DFT results

At the N12 level, IrAuCu2 (R3m) (on the lattice of NiAuCu2) shows an average DOS within approximately ±0.2 eV of the Fermi level of 0.611 states/eV per atom and an average vF of 4.315 10⁵ m/s.
At the rev-vdW-DF2 level, SnTe (Pnma) (4 GPa) shows an average DOS within approximately ±0.2 eV of the Fermi level of 0.086 states/eV per atom.
According to optB88-vdW, Sn2S3Te (Pm) has an average DOS within approximately ±0.2 eV of the Fermi level of 0.091 states/eV per atom.
According to SCAN, RuPdSi₂ (Fm3̄m) (lattice parameters set to RuPdGa₂ values) has an average DOS within approximately ±0.2 eV of the Fermi level of 0.879 states/eV per atom and an average vF of 3.962 10⁵ m/s.
According to DFT (LDA), Mn₂As (P4/nmm) (+2% uniaxial deformation along [100]) has an average DOS within approximately ±0.2 eV of the Fermi level of 0.995 states/eV per atom, a near-EF spin polarization of -33.54 % and a maximum local spin moment of 3.199 μ_B. As measured, unstrained Mn2As (tetragonal, P4/nmm) has an ordered moment of 3.7 μB (powder, for Mn, Mn(I) site, neutron diffraction).
According to optPBE-vdW, PtTe₅ (Cmmm) (4.5 GPa) has an average DOS within approximately ±0.2 eV of the Fermi level of 0.369 states/eV per atom.
According to DFT-PBEsol, Mg₂Sn₃S₅ (R3̄m) has an average DOS within approximately ±0.2 eV of the Fermi level of 0.062 states/eV per atom, an isotropic shear modulus μ (Hill approximation) of 32.27 GPa, an isotropic Young's modulus in the Voigt–Reuss–Hill (VRH) scheme of 83.03 GPa, an elastic constant C11 of 96.43 GPa, an elastic constant C12 of 36.02 GPa and an elastic constant C13 of 54.34 GPa.
At the DFT-PBEsol level, NiAlGe (F-43m) shows an average DOS within approximately ±0.2 eV of the Fermi level of 0.342 states/eV per atom and an average vF of 8.937 10⁵ m/s.
According to DFT-PBEsol, AuInSb₂ (Pmm2) has an average DOS within approximately ±0.2 eV of the Fermi level of 0.463 states/eV per atom, an average vF of 8.245 10⁵ m/s, a Drude plasma energy ħω_p averaged over directions of 7.582 eV and an orientationally averaged ρλ figure of merit of 9.863 10⁻¹⁶ Ω m².
At the GFN1-xTB (tight binding) level, Ge4Si3C (Pm) (remark: doubtful: it relaxed to a cell whose proportions differ from the given one's by over 8%) shows an average DOS within approximately ±0.2 eV of the Fermi level of 0.546 states/eV per atom.
According to DFT-r2SCAN, Mo2Co3Cu (R-3m) (remark: doubtful: the cells may be in different spin or electronic states, so their differences needn't come from the stated change) has an average DOS within approximately ±0.2 eV of the Fermi level of 0.841 states/eV per atom, an isotropic shear modulus μ (Hill approximation) of 93.96 GPa, an isotropic Young's modulus in the Voigt–Reuss–Hill (VRH) scheme of 248.4 GPa, an elastic constant C11 of 391.2 GPa, an elastic constant C12 of 181.4 GPa and an elastic constant C13 of 147.8 GPa.
According to DFT-HSE06, TaSiGe (P3₂12) has an average DOS within approximately ±0.2 eV of the Fermi level of 0.284 states/eV per atom.